DFT results

| compound | space group | system | method | index of refraction at λ = 589 nm (if hν is below the direct bandgap) | Δn at 589 nm (for hν < direct Eg) |
|---|---|---|---|---|---|
| monoclinic Mg2Au3PaO6 | C2/m | gap: HSE06, wavelength: 589, thickness: 500 | r2SCAN with independent particles and HSE06's gap, at 589 nm | 2.51 | 0.258 |
| tetragonal Cs3MgBrCl4 | I4/mcm | gap: HSE06, wavelength: 589, thickness: 500 | r2SCAN+rVV10 with independent particles and HSE06's gap, at 589 nm | 1.66 | 0.004 |